First-principles data

compound  space group  case  functional  remark  result
zinc-blende aluminum monophosphide  -  Si replacing P (SiP)  r2SCAN  -  Q_Bader(Si), q = -1 -2.47 e
gas-phase reaction HfCl4 + Si(NH2)4 → Hf(NH2)Cl3 + SiCl(NH2)3  -  second reactant: a molecular model of an amino group; surface modeled: silicon nitride  transition-state theory with Eckart tunneling on ωB97M-V//ωB97X-D3(BJ)  not checked against measurements; the pair has a much lower bound form, so the molecule may stay on the site instead; another of the model's groups binds in the highest saddle, which may lie too low; overstated, as the saddle lies below the reactants; the pair may be trapped as a complex  decadic logarithm of the fraction of reactive collisions in the infinite-pressure limit at 100 °C -3.2; decadic logarithm of the fraction of reactive collisions in the infinite-pressure limit at 200 °C -3.9; decadic logarithm of the fraction of reactive collisions in the infinite-pressure limit at 300 °C -4.4; decadic logarithm of the fraction of reactive collisions in the infinite-pressure limit at 400 °C -4.8
amorphous indium-gallium oxide (3:1 In:Ga)  -  O atom (neighbours Ga at 1.93 Å (which has 5 O), In at 2.08 Å (4 O), In at 2.24 Å (6 O), In at 2.30 Å (5 O); 2.91 Å from the defect) at an O vacancy (charge +1; the missing O was bonded to 3 In; nearest metals In at 2.1 Å, In at 2.3 Å, In at 2.4 Å, In at 2.8 Å and Ga at 3.7 Å)  HSE06 on r²SCAN geometries  not checked against measurements; a learned potential made the glass; it may ionize in a larger cell; this form is never the stable one in HSE06  one-third of the trace of the ¹⁷O hyperfine tensor -71.6 MHz; oxygen-17 principal hyperfine parameter A of smallest magnitude -59.4 MHz; intermediate-magnitude principal value of the ¹⁷O hyperfine tensor -60.1 MHz; ¹⁷O hyperfine tensor eigenvalue of greatest magnitude -95.3 MHz
removal of one fluorine atom from an isolated CoH2F molecule to leave CoH2  -  -  r²SCAN-D4//ωB97X-D3(BJ)  not checked against measurements; a ground state's spin is unsure; a species has a lower, rearranged form  D_0 3.77 eV
the reaction CH3C(CH)(O)O* → CH3C(O)O* + CH* on Ru(10-11)  -  -  harmonic transition-state theory on RPBE//rev-vdW-DF2  -  log10 k_f(200 °C) in s⁻¹ 11.1; log10 k_f(300 °C) in s⁻¹ 11.5; log10 k_f(400 °C) in s⁻¹ 11.8; log10 of the reverse reaction rate per site in s⁻¹ at unit coverages and 300 °C -6.9
reaction iPr-dad* → CH3CH(CH3)NCHCHNC(CH3)CH3* + H* on Ni/Si-terminated NiSi(111)  -  iPr-dad: 1,4-diisopropyl-1,4-diazabutadiene  harmonic transition-state theory on optB88-vdW//rev-vdW-DF2  the same calculation in rev-vdW-DF2 missed its lab check on barriers; the surface itself rearranges  log10 k_f(200 °C) in s⁻¹ 1.1; log10 k_f(300 °C) in s⁻¹ 3.2; log10 k_f(400 °C) in s⁻¹ 4.8; log10 of the reverse reaction rate per site in s⁻¹ at unit coverages and 300 °C 3.7
2-atom Ir cluster on β-Si3N4(0001) with 6.0 Si-H and 6.0 NH per nm²  -  lowest form found, including any reaction with the surface  r²SCAN+rVV10  this method missed its lab check; it reacts with the surface, and a lower structure may well be missing  binding energy per atom relative to isolated adatoms (positive = bound) 1.01 eV; formation energy per atom relative to the bulk metal 2.49 eV; average binding energy per atom of the supported cluster, free-atom reference (positive = bound) 5.09 eV
gaseous Ir(NMe2)  -  name: (dimethylamido)iridium  CCSD(T)//ωB97X-D3(BJ)  not checked against measurements; a ground state's spin is unsure; spin-contaminated  adiabatic IP 7.19 eV
amorphous oxide with a metal composition of In:Ga:Zn = 4:1:1  -  O atom (bonded to 3 In and 1 Zn; 3.42 Å from the defect) at an O vacancy holding one H (charge -1; as H on metal; the missing O was bonded to 3 In and 1 Zn; nearest metals Ga at 1.7 Å, In at 1.7 Å, In at 2.5 Å, In at 2.9 Å and Zn at 3.2 Å)  r2SCAN  such values missed their lab check; a learned potential made the glass; metals trap two of the electrons, and in HSE06 such forms are almost never as stable as charge +1  NQCC C_Q for ¹⁷O 2.19 MHz; electric field gradient asymmetry parameter 0.82
scandium(III) nitride (ScN)  Fm-3m, No. 225  slip by 1/6[-1-12] on (111)  r2SCAN  not checked against measurements  γ_us (normal relaxation only) 2137 mJ/m²; u_max/u_slip on the γ-line, with relaxation only perpendicular to the slip plane 0.95; peak restoring shear stress from the GSFE curve, normal-only relaxation 20.45 GPa; γ-surface energy at the full slip vector, atoms relaxed only perpendicular to the slip plane 2136 mJ/m²
polar orthorhombic (Pca21) Hf0.5Zr0.5O2 with Er on 6.25% of the cation sites and compensating vacancies on 1.56% of the O sites  -  stress-free, one quasi-random Hf15Zr15Er2O63 cell  r2SCAN  not checked against measurements  ε_∞ (mean) 4.80
a free-standing (0001) film of 4 cation layers cut from wurtzite (P63mc) AlN  -  2×2 cell, with 3 × (F⁻ added on the positive face and H⁺ added on the negative face) per 33 Å² cell  r²SCAN+rVV10  not checked against measurements  separation of cation layers 1 and 2 (layer 1 at the face with positive polarization charge) 2.493 Å; separation of cation layers 2 and 3 (layer 1 at the face with positive polarization charge) 2.495 Å; separation of cation layers 3 and 4 (layer 1 at the face with positive polarization charge) 2.498 Å
hafnium zirconate (HfZrO4)  P21, No. 4  Na at an interstitial site (Na_i), an ordered alloy  HSE06  the carriers may be the host's own; a lower state may be missing; the host's gap may be too narrow; this method missed its lab check  (+/0) level relative to the valence band maximum 5.04 eV; (+/0) level's depth below the conduction band minimum 0.71 eV
amorphous WO3 with 4.1 OH per nm² (a model of tungsten's native oxide)  -  reaction HfCp(OMe)3 → Hf(C5H5)(OMe)2* + OMe* (HfCp(OMe)3 = (cyclopentadienyl)trimethoxohafnium), 1.46 nm² cell  ωB97M-V//r²SCAN+rVV10  not checked against measurements; one patch of a glass that a learned potential made; other bonds change too  reaction energy from the separated reactants to the adsorbed products -1.61 eV
Pca2_1 ZrO2 (111) slab in vacuum (2 cation layers)  -  polar axis c, 1×2 cell, with 1 × (O²⁻ added on the positive face and O²⁻ taken off on the negative face) per 92 Å² cell, faces named by its polarization as cut  r²SCAN+rVV10  not checked against measurements; the film left that phase as it relaxed, and what it became depends on the search; the k-mesh can miss a band edge  IE (positive polar face) 7.13 eV; E_vac − E_VBM at the negative polar surface 7.09 eV; depth of the conduction band minimum below the vacuum level of the positive polar face 2.82 eV; EA (negative polar face) 2.79 eV; theoretical band gap E_g (counting any surface states) 4.31 eV
lone strontium (Sr) atom on free-standing monolayer hexagonal BN with a single B vacancy whose 3 surrounding atoms are O-substituted  -  where it lands  r²SCAN+rVV10  this method missed its lab check  atom-to-midplane distance of the sheet 2.31 Å